First-principles data

SiH2(NEt2)2 adsorbed on bare cubic TaN(100), distorted, molecular adsorption, coverage 0.65 nm⁻²
functional: rev-vdW-DF2
remark: the thin slab distorts; the surface is metastable, as it has a lower form
shortest bond from adsorbate Si to surface N: 1.76 Å

SiHCl3/TiN(100), clean surface, molecular adsorption, coverage 0.86 nm⁻²
functional: rev-vdW-DF2
remark: at best metastable, as a reacted form is lower in r2SCAN+rVV10
shortest bond from adsorbate Si to surface N: 1.73 Å